DFT results

formula & space group & system & method & remark & result & observed \\
\hline
Cd2ZnS3 & P63mc, hexagonal & (10-10)-oriented surface, film 3.5 angstroms in thickness & PET-MAD-S 1.6 (machine-learned potential) & - & surface energy per unit area 0.3 J/m^2 & - \\
IrCoPbO6 & P312 & neutral F interstitial, 27-atom cell & r2SCAN meta-GGA & - & largest displacement of a host atom 0.193 angstrom & - \\
AlAs & P42/mnm, tetragonal & point defect Sn_As, 1 out of 16 & r2SCAN meta-GGA & - & computed maximum gap around the Fermi energy 1.151 eV; computed occupied-unoccupied gap 0.000 eV & undoped AlAs (F-43m): band gap 2.16 eV (298 K) \\
scrutinyite (PbO2) & - & point defect Co_Pb, 1 out of 8 & HSE06 hybrid DFT & - & computed maximum gap around the Fermi energy 0.494 eV; computed occupied-unoccupied gap 0.494 eV; total spin magnetic moment of the cell 5 μ_B; maximum atom-resolved spin moment 3.277 μ_B & undoped PbO2 (β, P42/mnm): optical gap 1.7 eV \\
MgLa3Al2 & P4/mmm, tetragonal & (1 1 0)-oriented surface, film 10.6 angstroms in thickness & rev-vdW-DF2 & doubtful: it includes the strain energy of another functional's geometry & surface energy per unit area 1.0 J/m^2 & - \\
CuSiO3 & Pmma & - & M06-2X & not the ground state & computed occupied-unoccupied gap 8.149 eV; maximum atom-resolved spin moment 0.840 μ_B & - \\
LaPdNiGe2 & P4/nmm, tetragonal & - & DFT (PBEsol) & - & heat of formation -0.8 eV/atom & - \\
KGeO6I & P312, trigonal & (11-20)-oriented surface, film 7.6 angstroms in thickness & r2SCAN meta-GGA & - & electron affinity (EA) 5.5 eV & - \\